## ordered Sn0.25Si0.75O2 (space group Immm), neutral vacant O site (site 2 of 3), 36 atoms per supercell, pure elements as reference
BLYP+D3 results
remark: doubtful: it includes the strain energy of another functional's geometry
formation energy: 3.13 eV

## Ta5Ge3 (space group Fmmm), neutral vacant Ta site (4-fold site), 32-atom cell, Ta-rich growth conditions
GGA-PBE results
formation energy: 1.38 eV

## delta-MoN (space group P63mc), neutral H interstitial, 32-atom cell, N-rich
DFT-LDA results
remark: doubtful: it includes the strain energy of another functional's geometry
formation energy: 1.72 eV

## Sc4O3S3 (space group R32), neutral Sc interstitial, 30-atom cell, from the pure elements
MACE-MPA-0 (machine-learned potential) results
formation energy: -0.98 eV

## AlGaNAs (space group P3m1), neutral Ga-on-Al antisite defect (4-fold site), 32 atoms per supercell, pure elements as reference
PET-OMAD-S (machine-learned potential) results
formation energy: 0.25 eV

## TbLaCo4 (space group F-43m), neutral Co-on-Tb antisite, 24-atom cell, from the pure elements
MACE-MPA-0 (machine-learned potential) results
formation energy: 1.70 eV

## ordered Ta0.5Nb0.5P2 (space group Cm), neutral Nb-on-Ta antisite defect, 36 atoms per supercell, pure elements as reference
PET-OMAD-S (machine-learned potential) results
formation energy: -0.02 eV

## ordered WSe1.5Te0.5 (space group P3m1), neutral Se-on-W antisite defect (next to 3 Se and 3 Te), 24 atoms per supercell, pure elements as reference
rev-vdW-DF2 results
formation energy: 3.11 eV

## Sn4Ge2HfSiO16 (space group Fmmm), neutral vacant Sn site (site 1 of 2), 24 atoms per supercell, pure elements as reference
PET-OMat-S+D3(BJ) (machine-learned potential) results
formation energy: 11.14 eV

## Cr2Ta (space group P6_3/mmc), neutral vacant Cr site (site 1 of 2), 36-atom cell, Ta-rich growth conditions
PET-OMat-S (machine-learned potential) results
formation energy: 2.57 eV

## Mo4S3Te5 (space group Cm), neutral Te interstitial, 24-atom cell, from the pure elements
optB88-vdW results
remark: doubtful: it includes the strain energy of another functional's geometry
formation energy: 2.94 eV

## Nb3C2I (space group P-3m1), neutral B interstitial, 24 atoms per supercell, pure elements as reference
PET-OMat-S (machine-learned potential) results
formation energy: 1.88 eV

## Sn4ZrS10 (space group P-3m1), neutral vacant S site (site 3 of 5), 45 atoms per supercell, pure elements as reference
DFT-LDA results
remark: doubtful: it includes the strain energy of another functional's geometry
formation energy: 1.73 eV

## Ga2NAs (space group Cm), neutral N vacancy (site 1 of 4), 32-atom cell, from the pure elements
MACE-MPA-0 (machine-learned potential) results
formation energy: 1.25 eV

## InAgAu3 (space group P3m1), neutral vacant Au site (next to 2 Ag, 6 Au and 3 In), 30 atoms per supercell, pure elements as reference
GGA-PBEsol results
remark: doubtful
formation energy: 0.76 eV

## ordered Ge0.5Si2.5N4 (space group Pm), neutral vacant N site (site 2 of 8), 28 atoms per supercell, pure elements as reference
optB88-vdW results
remark: doubtful: it includes the strain energy of another functional's geometry
formation energy: 5.35 eV

## GaRu3 (space group P6_3/mmc), neutral Ru-on-Ga antisite defect, 24-atom cell, Ga-rich growth conditions
GGA-PBEsol results
formation energy: -0.55 eV

## ordered Ge0.7Si0.3 (space group R3m), neutral vacant Si site (site 3 of 3), 30-atom cell, Ge-rich growth conditions
GGA-PBEsol results
remark: doubtful
formation energy: 2.52 eV

## w-BN, neutral O interstitial, 36-atom cell, B-rich growth conditions
WC results
remark: doubtful: it includes the strain energy of another functional's geometry
formation energy: 6.24 eV

## TaSiC2 (space group P3m1), neutral C vacancy (next to 3 Si and 1 Ta), 36-atom cell, from the pure elements
r²SCAN results
formation energy: 2.06 eV

## L12 Au3Pd, neutral N interstitial, 32-atom cell, Au-rich growth conditions
GGA-PBE results
formation energy: 3.51 eV

## ordered Cd0.5Zn0.5Se (space group P-4m2), neutral H interstitial, 32 atoms per supercell, pure elements as reference
GGA-PBE results
remark: doubtful: it includes the strain energy of another functional's geometry
formation energy: 2.63 eV

## B20 BeAu, neutral vacant Au site, 32-atom cell, Be-rich growth conditions
GGA-PBEsol results
remark: doubtful
formation energy: 1.26 eV

## InCu2ScO4 (space group P-3m1), neutral Cu-on-In antisite defect, -1% biaxial (0001) strain, 32-atom supercell, elemental reference states
GGA-PBEsol results
formation energy: 2.80 eV